crystal, symmetry, functional, volume [Å³ per atom]
Cu3TiTa3O11, No. 9, r²SCAN+U, 11.5